Calculated properties

the gas-phase reaction Ga(tBu)Cl2 → GaHCl2 + Me2C=CH2 | ωB97M(2)//PBE0-D3(BJ) (remark: the same calculation in ωB97M-V missed its lab check) | ΔH‡_298K for a single step: 198.9 kJ/mol
antiperovskite InY3C, r2SCAN lattice parameters and atomic positions | r²SCAN+SOC + Boltzmann transport with a constant mean free path (remark: the same calculation in r2SCAN missed its lab check; its Fermi surface is small, so slight doping could change this greatly) | normal Hall coefficient at 295 K (low field, negative for n-type conduction): -214 ×10⁻¹⁰ m³/C
oxidative attack of H2O2 on the Si–Si bond of Si(SiH3)2(OH)–SiH3 (a cluster representing silicon) in water, with 3 extra water molecules treated explicitly, 1 mol L⁻¹ etchant, oxidation via a multistep mechanism | DLPNO-CCSD(T)/CBS//B3LYP-D4 plus ωB97M-V/SMD solvation (remark: this method missed its lab check; the change with temperature is unreliable) | log10(k_Eyring/s⁻¹) per bond at 80 °C with 1 mol/L etchant: -5.1
the gas-phase reaction PMe2(iBu) → PMe2 + iBu | a collision-limit estimate on ωB97M-V//PBE0-D3(BJ) (remark: not checked against measurements) | upper-limit estimate of log10(k_∞ / s⁻¹) at T = 200 °C: -13.5 | upper-limit estimate of log10(k_∞ / s⁻¹) at T = 300 °C: -7.6 | upper-limit estimate of log10(k_∞ / s⁻¹) at T = 400 °C: -3.5
Au3 cluster adsorbed on clean GaAs(110), lowest-lying isomer found, unreacted with the support | rev-vdW-DF2 (remark: the same calculation in r2SCAN+rVV10 missed its lab check) | energy gain per atom on clustering of isolated adatoms (positive if clustering is favourable): 0.52 eV | energy cost of splitting off one atom as an isolated adatom: 0.65 eV | energy per metal atom referenced to the bulk phase of the metal: 0.61 eV | per-atom atomization energy of the supported cluster, to free atoms and the bare surface: 2.76 eV
gas-phase reaction Hf(nPr)Cl3 → HfCl3 + nPr | a collision-limit estimate on ωB97M-V//PBE0-D3(BJ) (remark: not checked against measurements) | upper-limit estimate of log10(k_∞ / s⁻¹) at T = 200 °C: -14.5 | upper-limit estimate of log10(k_∞ / s⁻¹) at T = 300 °C: -8.6 | upper-limit estimate of log10(k_∞ / s⁻¹) at T = 400 °C: -4.4
N_O in amorphous In-Ga-Zn-O (In:Ga:Zn = 1:1:2), O site with bonds of 1.92 Å to Ga, 1.94 and 2.03 Å to Zn and 2.20 Å to In before substitution | DFT-r2SCAN (remark: a learned potential made the glass; not checked against measurements, and a related check on crystals missed; one site in one model) | trap level E_t − E_v (1+/1−): 0.59 eV
ZnO:Be (P63mc, [Be] = 1.2×10²¹ cm⁻³, 2.78% of Zn sites), periodically repeated neutral dopants, lattice constants fixed at the undoped r2SCAN values, no SOC | LAK on r²SCAN geometries (remark: not checked against measurements) | VBM shift upon doping, with host-core alignment: -0.039 eV | spectral weight P_Km(k) of the valence band edge state: 93 % | VBM weight on Be: 0.0 % | change in CBM energy due to doping, with the host atom cores as reference: 0.013 eV | remaining spectral weight at the bottom of the conduction band: 100 % | projection of the CBM state onto Be: 0.8 %
gaseous bis(cyclopentadienyl)ruthenium (RuCp2), Ru atom (bonded to 10 C), isolated, in vacuum | r²SCAN+rVV10 | r(Ru-C): 2.18 angstrom
polar orthorhombic (Pca21) Hf0.5Zr0.5O2 with Al on 6.25% of the cation sites and compensating vacancies on 1.56% of the O sites, (111) film at +1% biaxial strain, one quasi-random Hf15Zr15Al2O63 cell, uniform polarization reversal through the tetragonal structure | DFT-r2SCAN (remark: not checked against measurements; the tetragonal structure is distorted) | activation barrier for ferroelectric switching: 43.9 meV per formula unit | energy offset of the reversed-polarization state from the starting state, without dopant migration: 36.0 meV per formula unit | spontaneous polarization P_s (half the switched charge along c): 38.1 μC cm⁻²
HfO2 (amorphous, 6.7 surface OH per nm²), F atom (bonded to W; accepting an H bond from O; one of 4 alike) of intact adsorbed WF6, surface concentration Γ = 0.84 nm⁻² | PBEsol ΔSCF on r²SCAN+rVV10 geometries (remark: not checked against measurements; one small patch, and a learned potential made the glass; partly dissociated, with a bond stretched by over 18%; a bond of the surface opens) | F 1s core-level shift with respect to W-bound F in gaseous WF6: -3.72 eV
neutral complex [Cu(HO2)2(H2O)3] in water, square pyramidal, doublet, ligand bound by 2 O, protonated at O ×2; ligand, in any protonation state: peroxide | ωB97M-V/SMD//B3LYP-D4 with no outer waters | E_HOMO: -8.965 eV | lowest virtual orbital energy ε_L (possibly a diffuse state): -0.037 eV | solvation free energy (continuum model): -187.6 kJ/mol | electric dipole moment: 14.61 D